Relaxed structures from a DFT study of B on C's site at the intrinsic stacking fault on (111) in C (Fd-3m)

They can include metastable forms, forms that only their symmetry keeps from distorting, and reference structures, such as a clean host or a free molecule. Many lattices were held, and may come from another functional. Learned potentials proposed many of the starting structures, and made any amorphous part.

A periodic cell with the fault and a point defect at one site (1 B and 263 C atoms), relaxed in r2SCAN:
264
Lattice="7.5537 -4.3611 0 0 8.7223 0 0 0 22.6721" pbc="T T T"
C 3.777 -2.181 1.512
C 6.295 -2.181 1.512
C 0.001 0 1.511
C 2.518 0 1.512
C 5.036 0 1.511
C 1.259 2.18 1.512
C 3.777 2.18 1.512
C 6.295 2.181 1.512
C 0 4.361 1.512
C 2.518 4.361 1.511
C 5.036 4.361 1.512
C 1.259 6.541 1.512
C 5.036 -2.908 2.026
C 1.259 -0.727 2.026
C 3.777 -0.727 2.026
C 6.294 -0.726 2.025
C 0 1.454 2.026
C 2.518 1.454 2.028
C 5.036 1.454 2.026
C 1.259 3.634 2.026
C 3.777 3.634 2.026
C 6.296 3.635 2.025
C 0 5.815 2.026
C 2.518 5.814 2.025
C 5.036 -2.907 3.568
C 1.259 -0.727 3.567
C 3.777 -0.727 3.567
C 6.293 -0.726 3.565
C 0 1.454 3.567
C 2.518 1.454 3.57
C 5.036 1.454 3.567
C 1.259 3.634 3.567
C 3.777 3.634 3.567
C 6.296 3.635 3.565
C 0 5.815 3.568
C 2.518 5.813 3.565
C 6.295 -3.634 4.082
C 5.035 -1.454 4.082
C 7.551 -1.452 4.079
C 1.259 0.727 4.085
C 3.777 0.727 4.085
C 6.294 0.727 4.082
C 2.518 2.908 4.085
C 5.039 2.909 4.079
C 1.259 5.087 4.082
C 3.777 5.087 4.082
C 0.001 7.269 4.082
C 2.518 7.265 4.079
C 6.296 -3.633 5.623
C 5.035 -1.454 5.623
C 7.55 -1.451 5.615
C 1.26 0.727 5.625
C 3.777 0.727 5.625
C 6.294 0.728 5.623
C 2.518 2.907 5.625
C 5.04 2.91 5.615
C 1.259 5.087 5.623
C 3.777 5.087 5.623
C 0.001 7.269 5.623
C 2.518 7.264 5.615
C 6.294 -2.18 6.139
C 0.001 0.001 6.141
C 2.518 -0.011 6.139
C 5.035 0 6.141
C 7.553 0.001 6.139
C 1.25 2.186 6.139
C 3.786 2.186 6.139
C 6.296 2.181 6.139
C 2.518 4.36 6.141
C 5.037 4.362 6.139
C 1.259 6.54 6.139
C 3.777 6.54 6.139
C 6.288 -2.18 7.681
C 0.003 0.002 7.681
C 2.518 -0.036 7.665
C 5.033 0.002 7.681
C 7.55 0.005 7.681
C 1.228 2.199 7.665
C 3.809 2.199 7.665
C 6.302 2.181 7.681
C 2.518 4.357 7.681
C 5.04 4.367 7.681
C 1.256 6.535 7.681
C 3.78 6.535 7.681
C 5.036 -2.908 8.197
C 7.549 -2.901 8.194
C 3.774 -0.735 8.194
C 6.293 -0.726 8.197
B 2.518 1.454 8.201
C 5.041 1.46 8.194
C 1.251 3.635 8.194
C 3.785 3.635 8.194
C 6.297 3.635 8.197
C 0 5.815 8.197
C 2.518 5.812 8.198
C 1.262 7.988 8.194
C 5.036 -2.908 9.736
C 1.261 -0.726 9.736
C 3.775 -0.726 9.736
C 6.293 -0.726 9.737
C 0.003 1.455 9.736
C 5.034 1.454 9.736
C 1.26 3.632 9.736
C 3.777 3.631 9.736
C 6.297 3.635 9.737
C 0 5.815 9.736
C 2.518 5.813 9.737
C 2.518 1.453 9.77
C 6.296 -3.633 10.258
C 2.518 -1.454 10.258
C 5.034 -1.454 10.258
C 1.263 0.728 10.27
C 3.774 0.728 10.27
C 6.294 0.728 10.258
C 0.001 2.907 10.258
C 2.518 2.904 10.27
C 5.036 2.907 10.258
C 1.259 5.086 10.258
C 3.778 5.086 10.258
C 0.002 7.269 10.258
C 6.295 -3.635 11.82
C 2.518 -1.454 11.82
C 5.036 -1.454 11.82
C 1.255 0.724 11.826
C 3.782 0.724 11.826
C 6.296 0.727 11.82
C 0.001 2.907 11.82
C 2.518 2.912 11.826
C 5.036 2.907 11.821
C 1.259 5.088 11.82
C 3.777 5.088 11.82
C 0 7.268 11.82
C 5.036 -2.908 12.344
C 3.778 -0.728 12.347
C 6.296 -0.728 12.344
C -0.001 1.453 12.347
C 2.518 1.453 12.349
C 5.037 1.453 12.347
C 1.259 3.635 12.347
C 3.777 3.635 12.347
C 6.295 3.634 12.344
C 0 5.815 12.344
C 2.518 5.815 12.344
C 1.258 7.995 12.347
C 5.036 -2.908 13.906
C 3.777 -0.728 13.908
C 6.295 -0.727 13.907
C -0.001 1.454 13.908
C 2.518 1.453 13.908
C 5.037 1.454 13.908
C 1.259 3.634 13.908
C 3.778 3.634 13.908
C 6.295 3.634 13.907
C 0.001 5.814 13.906
C 2.518 5.814 13.907
C 1.259 7.994 13.908
C 6.295 -3.635 14.426
C 2.518 -1.455 14.427
C 5.036 -1.454 14.426
C 1.259 0.726 14.427
C 3.777 0.726 14.427
C 6.296 0.727 14.426
C 0 2.907 14.427
C 2.518 2.907 14.427
C 5.037 2.907 14.427
C 1.259 5.088 14.426
C 3.778 5.088 14.426
C 0 7.268 14.426
C 6.295 -3.635 15.965
C 2.518 -1.454 15.966
C 5.036 -1.454 15.965
C 1.259 0.726 15.965
C 3.778 0.726 15.966
C 6.295 0.726 15.965
C 0 2.907 15.966
C 2.518 2.907 15.966
C 5.036 2.907 15.966
C 1.259 5.088 15.965
C 3.777 5.088 15.965
C 0 7.268 15.965
C 3.777 -2.181 16.48
C 6.295 -2.181 16.48
C 0 -0.001 16.48
C 2.518 0 16.48
C 5.036 0 16.48
C 1.259 2.18 16.48
C 3.777 2.18 16.48
C 6.295 2.18 16.48
C 0.001 4.361 16.48
C 2.518 4.361 16.48
C 5.036 4.361 16.48
C 1.259 6.541 16.48
C 3.777 -2.181 18.021
C 6.295 -2.181 18.021
C 0 0 18.02
C 2.518 -0.001 18.02
C 5.036 0 18.02
C 1.259 2.18 18.02
C 3.777 2.18 18.02
C 6.295 2.18 18.021
C 0.001 4.361 18.021
C 2.518 4.361 18.02
C 5.036 4.361 18.021
C 1.259 6.541 18.02
C 5.036 -2.908 18.534
C 1.259 -0.727 18.534
C 3.777 -0.727 18.534
C 6.295 -0.727 18.534
C 0 1.453 18.534
C 2.518 1.453 18.534
C 5.036 1.453 18.534
C 1.259 3.634 18.534
C 3.777 3.634 18.534
C 6.295 3.634 18.534
C 0 5.814 18.534
C 2.518 5.814 18.534
C 5.036 -2.908 20.075
C 1.259 -0.727 20.075
C 3.777 -0.727 20.075
C 6.295 -0.727 20.075
C 0 1.453 20.075
C 2.518 1.453 20.075
C 5.036 1.453 20.075
C 1.259 3.634 20.075
C 3.777 3.634 20.075
C 6.295 3.634 20.075
C 0 5.814 20.075
C 2.518 5.814 20.075
C 6.295 -3.635 20.588
C 2.518 -1.454 20.589
C 5.036 -1.454 20.589
C 1.259 0.726 20.588
C 3.777 0.726 20.589
C 6.295 0.727 20.588
C 0 2.907 20.589
C 2.518 2.907 20.589
C 5.036 2.907 20.589
C 1.259 5.088 20.589
C 3.777 5.087 20.589
C 0 7.268 20.589
C 6.295 -3.634 22.129
C 2.518 -1.454 22.129
C 5.036 -1.454 22.129
C 1.259 0.727 22.129
C 3.777 0.727 22.129
C 6.295 0.727 22.129
C 0 2.907 22.129
C 2.518 2.907 22.129
C 5.036 2.907 22.129
C 1.259 5.088 22.129
C 3.777 5.088 22.129
C 0 7.268 22.129
C 3.777 -2.181 22.643
C 6.295 -2.181 22.643
C 0 0 22.643
C 2.518 0 22.643
C 5.036 0 22.643
C 1.259 2.18 22.643
C 3.777 2.18 22.643
C 6.295 2.18 22.643
C 0 4.361 22.643
C 2.518 4.361 22.643
C 5.036 4.361 22.643
C 1.259 6.541 22.643

A periodic cell with the fault and a point defect at one site (1 B and 263 C atoms), relaxed in r2SCAN:
264
Lattice="7.5537 -4.3611 0 0 8.7223 0 0 0 22.6721" pbc="T T T"
C 6.288 -2.18 1.512
C 0.003 0.001 1.512
C 2.518 -0.037 1.497
C 5.033 0.001 1.512
C 7.55 0.005 1.512
C 1.228 2.198 1.497
C 3.809 2.198 1.497
C 6.302 2.181 1.512
C 2.518 4.357 1.512
C 5.04 4.366 1.512
C 1.256 6.535 1.512
C 3.78 6.535 1.512
C 5.036 -2.908 2.027
C 7.549 -2.901 2.025
C 3.774 -0.735 2.025
C 6.293 -0.726 2.028
B 2.518 1.453 2.034
C 5.041 1.46 2.025
C 1.251 3.635 2.025
C 3.785 3.635 2.025
C 6.297 3.635 2.028
C 0 5.815 2.027
C 2.518 5.812 2.028
C 1.262 7.987 2.025
C 5.036 -2.908 3.569
C 1.261 -0.726 3.569
C 3.775 -0.726 3.569
C 6.293 -0.726 3.569
C 0.002 1.454 3.569
C 2.518 1.453 3.607
C 5.034 1.454 3.569
C 1.259 3.632 3.569
C 3.777 3.632 3.569
C 6.296 3.635 3.569
C 0 5.814 3.569
C 2.518 5.813 3.569
C 6.296 -3.634 4.085
C 2.518 -1.454 4.085
C 5.035 -1.453 4.085
C 1.261 0.728 4.098
C 3.775 0.728 4.098
C 6.294 0.727 4.085
C 0.001 2.907 4.085
C 2.518 2.904 4.098
C 5.036 2.907 4.085
C 1.259 5.086 4.085
C 3.777 5.086 4.085
C 0.001 7.269 4.085
C 6.295 -3.635 5.627
C 2.518 -1.454 5.627
C 5.036 -1.454 5.627
C 1.254 0.723 5.633
C 3.782 0.723 5.633
C 6.295 0.726 5.627
C 0 2.907 5.627
C 2.518 2.913 5.633
C 5.036 2.907 5.627
C 1.259 5.088 5.627
C 3.777 5.088 5.627
C 0 7.268 5.628
C 3.777 -2.181 6.142
C 6.295 -2.181 6.142
C 2.518 -0.001 6.145
C 5.038 -0.001 6.147
C 1.259 2.18 6.144
C 3.778 2.181 6.145
C 6.295 2.18 6.142
C 0 4.361 6.142
C 2.518 4.363 6.147
C 5.036 4.361 6.142
C 7.552 4.36 6.147
C 1.259 6.542 6.142
C 3.777 -2.181 7.684
C 6.295 -2.181 7.684
C 2.518 -0.001 7.685
C 5.038 -0.001 7.686
C 1.259 2.18 7.685
C 3.778 2.181 7.685
C 6.295 2.18 7.684
C 0 4.361 7.684
C 2.518 4.363 7.686
C 5.036 4.361 7.684
C 7.552 4.36 7.686
C 1.259 6.541 7.684
C 5.036 -2.908 8.199
C 1.259 -0.728 8.2
C 3.777 -0.728 8.2
C 6.296 -0.728 8.2
C 0 1.453 8.2
C 2.518 1.453 8.199
C 5.036 1.453 8.2
C 1.259 3.634 8.2
C 3.777 3.634 8.2
C 6.294 3.634 8.2
C 0 5.815 8.199
C 2.518 5.815 8.2
C 5.036 -2.908 9.739
C 1.259 -0.727 9.739
C 3.777 -0.727 9.739
C 6.295 -0.728 9.739
C 0 1.453 9.739
C 2.518 1.453 9.739
C 5.036 1.453 9.739
C 1.259 3.634 9.739
C 3.777 3.634 9.739
C 6.295 3.634 9.739
C 0 5.814 9.739
C 2.518 5.815 9.739
C 6.295 -3.635 10.258
C 2.518 -1.454 10.258
C 5.036 -1.454 10.258
C 1.259 0.726 10.257
C 3.777 0.727 10.257
C 6.295 0.726 10.258
C 0 2.907 10.258
C 2.518 2.907 10.257
C 5.036 2.907 10.258
C 1.259 5.088 10.258
C 3.777 5.088 10.258
C 0 7.268 10.257
C 6.295 -3.635 11.82
C 2.518 -1.454 11.82
C 5.036 -1.454 11.82
C 1.259 0.726 11.82
C 3.777 0.726 11.82
C 6.295 0.726 11.82
C 0 2.907 11.82
C 2.518 2.907 11.82
C 5.036 2.907 11.82
C 1.259 5.088 11.82
C 3.777 5.087 11.82
C 0 7.268 11.82
C 5.036 -2.908 12.342
C 1.259 -0.727 12.342
C 3.777 -0.727 12.342
C 6.295 -0.727 12.342
C 0 1.453 12.342
C 2.518 1.453 12.342
C 5.036 1.453 12.342
C 1.259 3.634 12.342
C 3.777 3.634 12.342
C 6.295 3.634 12.342
C 0 5.814 12.342
C 2.518 5.814 12.342
C 5.036 -2.908 13.905
C 1.259 -0.727 13.905
C 3.777 -0.727 13.905
C 6.295 -0.727 13.905
C 0 1.453 13.905
C 2.518 1.453 13.905
C 5.036 1.453 13.905
C 1.259 3.634 13.905
C 3.777 3.634 13.905
C 6.295 3.634 13.905
C 0 5.814 13.905
C 2.518 5.814 13.905
C 6.295 -3.635 14.423
C 2.518 -1.454 14.423
C 5.036 -1.454 14.423
C 1.259 0.726 14.423
C 3.777 0.726 14.423
C 6.295 0.726 14.423
C 0 2.907 14.423
C 2.518 2.907 14.423
C 5.036 2.907 14.423
C 1.259 5.088 14.423
C 3.777 5.087 14.423
C 0 7.268 14.423
C 6.295 -3.635 15.962
C 2.518 -1.454 15.963
C 5.036 -1.454 15.962
C 1.259 0.726 15.962
C 3.777 0.726 15.962
C 6.295 0.726 15.962
C 0 2.907 15.963
C 2.518 2.907 15.963
C 5.036 2.907 15.962
C 1.259 5.087 15.962
C 3.777 5.088 15.962
C 0 7.268 15.962
C 3.777 -2.181 16.477
C 6.295 -2.181 16.477
C 0.001 0 16.476
C 2.518 0 16.477
C 5.036 0 16.476
C 1.259 2.18 16.477
C 3.777 2.18 16.477
C 6.295 2.18 16.477
C 0 4.361 16.477
C 2.518 4.36 16.476
C 5.036 4.361 16.477
C 1.259 6.541 16.477
C 3.777 -2.181 18.017
C 6.295 -2.181 18.017
C 0.001 0 18.017
C 2.518 0 18.018
C 5.036 0 18.017
C 1.259 2.18 18.018
C 3.777 2.18 18.018
C 6.295 2.18 18.017
C 0 4.361 18.017
C 2.518 4.36 18.017
C 5.036 4.361 18.017
C 1.259 6.541 18.017
C 5.036 -2.908 18.531
C 1.259 -0.727 18.531
C 3.777 -0.727 18.532
C 6.294 -0.727 18.531
C 0 1.453 18.531
C 2.518 1.453 18.533
C 5.036 1.453 18.531
C 1.259 3.634 18.531
C 3.777 3.634 18.531
C 6.296 3.634 18.53
C 0 5.814 18.531
C 2.518 5.813 18.53
C 5.036 -2.908 20.072
C 1.26 -0.728 20.072
C 3.777 -0.728 20.072
C 6.293 -0.727 20.07
C 0 1.454 20.072
C 2.518 1.453 20.074
C 5.036 1.454 20.072
C 1.259 3.633 20.072
C 3.778 3.634 20.072
C 6.297 3.635 20.07
C 0 5.814 20.072
C 2.518 5.812 20.07
C 6.295 -3.634 20.586
C 5.035 -1.454 20.586
C 7.551 -1.452 20.584
C 1.259 0.726 20.589
C 3.777 0.726 20.589
C 6.295 0.727 20.586
C 2.518 2.907 20.589
C 5.039 2.909 20.584
C 1.259 5.087 20.586
C 3.777 5.087 20.586
C 0.001 7.268 20.586
C 2.518 7.265 20.583
C 6.296 -3.634 22.127
C 5.035 -1.454 22.127
C 7.55 -1.452 22.119
C 1.26 0.727 22.129
C 3.777 0.727 22.129
C 6.294 0.727 22.127
C 2.518 2.906 22.129
C 5.04 2.909 22.119
C 1.259 5.086 22.127
C 3.777 5.086 22.127
C 0.001 7.268 22.127
C 2.518 7.264 22.119
C 6.294 -2.18 22.642
C 0.001 0 22.644
C 2.518 -0.011 22.643
C 5.035 0 22.644
C 7.553 0 22.642
C 1.25 2.185 22.643
C 3.786 2.185 22.643
C 6.296 2.181 22.643
C 2.518 4.359 22.644
C 5.037 4.361 22.642
C 1.259 6.54 22.642
C 3.777 6.54 22.642

A periodic cell with the fault and a point defect at one site (1 B and 263 C atoms), relaxed in r2SCAN:
264
Lattice="7.5537 -4.3611 0 0 8.7223 0 0 0 22.6721" pbc="T T T"
C 3.776 -2.179 1.513
C 6.296 -2.183 1.513
C 2.516 0.001 1.513
C 5.036 0 1.513
C 1.259 2.178 1.513
C 3.779 2.182 1.513
C 6.297 2.182 1.513
C 0.001 4.36 1.513
C 2.519 4.361 1.513
C 5.039 4.362 1.513
C 1.258 6.543 1.513
C 0.001 0 1.552
C 5.037 -2.907 2.029
C 1.257 -0.726 2.041
C 3.776 -0.726 2.029
C 6.295 -0.728 2.029
C 0.001 1.451 2.042
C 2.518 1.454 2.029
C 5.038 1.455 2.029
C 1.259 3.633 2.029
C 3.779 3.635 2.029
C 6.298 3.636 2.042
C 0.001 5.816 2.029
C 2.517 5.816 2.029
C 5.036 -2.907 3.571
C 1.265 -0.73 3.577
C 3.777 -0.727 3.571
C 6.296 -0.727 3.571
C 0.001 1.46 3.577
C 2.519 1.454 3.571
C 5.036 1.454 3.571
C 1.259 3.634 3.571
C 3.777 3.634 3.571
C 6.29 3.631 3.577
C 0.001 5.815 3.571
C 2.519 5.815 3.571
C 6.295 -3.634 4.088
C 2.52 -1.455 4.091
C 5.037 -1.453 4.086
C 1.26 0.727 4.088
C 3.777 0.727 4.086
C 6.295 0.727 4.086
C 0.001 2.91 4.091
C 2.518 2.908 4.086
C 5.035 2.906 4.091
C 1.26 5.088 4.086
C 3.777 5.088 4.086
C 0.001 7.268 4.088
C 6.295 -3.634 5.629
C 2.52 -1.455 5.63
C 5.036 -1.454 5.628
C 1.26 0.727 5.629
C 3.777 0.727 5.628
C 6.295 0.727 5.628
C 0.001 2.909 5.63
C 2.518 2.908 5.628
C 5.035 2.907 5.63
C 1.259 5.088 5.628
C 3.777 5.088 5.628
C 0 7.268 5.629
C 3.778 -2.181 6.144
C 6.295 -2.18 6.143
C 0 0 6.142
C 2.519 0 6.143
C 5.036 0 6.142
C 1.259 2.181 6.143
C 3.777 2.18 6.144
C 6.295 2.18 6.143
C 0 4.362 6.144
C 2.518 4.361 6.142
C 5.036 4.361 6.143
C 1.26 6.541 6.143
C 3.778 -2.181 7.685
C 6.295 -2.18 7.684
C 0 0 7.684
C 2.518 0 7.684
C 5.036 0 7.684
C 1.26 2.181 7.684
C 3.777 2.18 7.685
C 6.295 2.181 7.684
C 0 4.362 7.685
C 2.518 4.361 7.684
C 5.036 4.361 7.684
C 1.259 6.542 7.684
C 5.036 -2.907 8.199
C 1.259 -0.727 8.198
C 3.777 -0.727 8.199
C 6.295 -0.727 8.199
C 0.001 1.454 8.198
C 2.518 1.454 8.199
C 5.036 1.454 8.199
C 1.259 3.634 8.199
C 3.777 3.634 8.199
C 6.295 3.634 8.198
C 0 5.815 8.199
C 2.518 5.815 8.199
C 5.036 -2.907 9.738
C 1.259 -0.727 9.738
C 3.777 -0.727 9.738
C 6.295 -0.727 9.738
C 0 1.454 9.738
C 2.518 1.454 9.738
C 5.036 1.454 9.738
C 1.259 3.634 9.738
C 3.777 3.634 9.738
C 6.295 3.634 9.738
C 0 5.815 9.738
C 2.518 5.815 9.738
C 6.295 -3.634 10.257
C 2.518 -1.454 10.257
C 5.036 -1.454 10.257
C 1.259 0.727 10.257
C 3.777 0.727 10.257
C 6.295 0.727 10.257
C 0 2.907 10.257
C 2.518 2.907 10.257
C 5.036 2.907 10.257
C 1.259 5.088 10.257
C 3.777 5.088 10.257
C 0 7.269 10.257
C 6.295 -3.634 11.819
C 2.518 -1.454 11.819
C 5.036 -1.454 11.819
C 1.259 0.727 11.819
C 3.777 0.727 11.819
C 6.295 0.727 11.819
C 0 2.907 11.819
C 2.518 2.907 11.819
C 5.036 2.907 11.819
C 1.259 5.088 11.819
C 3.777 5.088 11.819
C 0.001 7.269 11.819
C 5.036 -2.908 12.341
C 1.259 -0.727 12.341
C 3.777 -0.727 12.341
C 6.295 -0.727 12.341
C 0 1.454 12.341
C 2.518 1.454 12.341
C 5.036 1.454 12.341
C 1.259 3.634 12.341
C 3.777 3.634 12.341
C 6.295 3.634 12.341
C 0.001 5.815 12.341
C 2.518 5.815 12.341
C 5.036 -2.908 13.904
C 1.259 -0.727 13.904
C 3.777 -0.727 13.904
C 6.295 -0.727 13.904
C 0 1.454 13.904
C 2.518 1.454 13.904
C 5.036 1.454 13.904
C 1.259 3.634 13.904
C 3.777 3.634 13.904
C 6.295 3.634 13.904
C 0.001 5.815 13.904
C 2.518 5.815 13.904
C 6.295 -3.634 14.422
C 2.518 -1.454 14.422
C 5.036 -1.454 14.422
C 1.259 0.727 14.423
C 3.777 0.727 14.422
C 6.295 0.727 14.422
C 0 2.907 14.422
C 2.518 2.908 14.422
C 5.037 2.907 14.422
C 1.259 5.088 14.422
C 3.777 5.088 14.422
C 0.001 7.269 14.422
C 6.295 -3.634 15.962
C 2.518 -1.453 15.961
C 5.036 -1.454 15.961
C 1.259 0.727 15.962
C 3.778 0.727 15.961
C 6.295 0.727 15.961
C 0.001 2.907 15.961
C 2.519 2.908 15.961
C 5.037 2.908 15.961
C 1.259 5.088 15.961
C 3.777 5.088 15.961
C 0 7.269 15.962
C 3.776 -2.18 16.475
C 6.295 -2.181 16.476
C 0.001 0 16.477
C 2.518 0 16.476
C 5.036 0 16.476
C 1.26 2.181 16.476
C 3.778 2.181 16.475
C 6.295 2.181 16.476
C 0.001 4.36 16.475
C 2.518 4.361 16.476
C 5.036 4.361 16.476
C 1.259 6.542 16.476
C 3.776 -2.18 18.014
C 6.295 -2.181 18.016
C 0.001 0 18.019
C 2.519 0 18.016
C 5.036 0 18.016
C 1.26 2.18 18.016
C 3.779 2.182 18.014
C 6.296 2.18 18.016
C 0.001 4.359 18.014
C 2.518 4.361 18.017
C 5.036 4.362 18.016
C 1.259 6.542 18.016
C 5.033 -2.906 18.528
C 1.26 -0.727 18.534
C 3.777 -0.726 18.531
C 6.295 -0.727 18.531
C 0.001 1.454 18.534
C 2.522 1.455 18.528
C 5.037 1.454 18.531
C 1.26 3.634 18.531
C 3.778 3.635 18.531
C 6.295 3.634 18.534
C 0.001 5.811 18.528
C 2.518 5.815 18.531
C 5.033 -2.905 20.064
C 1.259 -0.727 20.074
C 3.777 -0.726 20.072
C 6.295 -0.728 20.071
C 0.001 1.453 20.074
C 2.522 1.456 20.063
C 5.038 1.454 20.071
C 1.26 3.633 20.072
C 3.778 3.635 20.071
C 6.296 3.635 20.074
C 0.001 5.811 20.064
C 2.517 5.815 20.072
C 6.286 -3.629 20.588
C 2.518 -1.453 20.589
C 5.035 -1.453 20.587
C 1.269 0.732 20.588
C 3.779 0.728 20.587
C 6.296 0.725 20.587
C 0.001 2.906 20.589
C 2.52 2.908 20.587
C 5.038 2.908 20.589
C 1.259 5.087 20.587
C 3.776 5.089 20.587
C 0.001 7.258 20.588
C 6.264 -3.616 22.113
C 2.515 -1.452 22.128
C 5.032 -1.448 22.129
C 1.291 0.745 22.113
C 3.784 0.728 22.129
C 6.293 0.721 22.129
C 0.001 2.904 22.128
C 2.523 2.913 22.129
C 5.04 2.909 22.128
C 1.262 5.082 22.129
C 3.771 5.089 22.129
C 0.001 7.232 22.113
C 3.775 -2.179 22.644
C 6.287 -2.179 22.641
C 2.524 0.007 22.641
C 5.037 0 22.644
C 1.268 2.182 22.641
C 3.78 2.182 22.644
C 6.298 2.173 22.641
C 0.001 4.359 22.644
C 2.519 4.361 22.644
C 5.031 4.368 22.641
C 1.256 6.534 22.641
B 0.001 0 22.65
